| Formula | Symmetry | Theory | Shear modulus μ [GPa] | E-modulus [GPa] |
|---|---|---|---|---|
| HfB2O5 | P1, #1 | r²SCAN | 107 | 268 |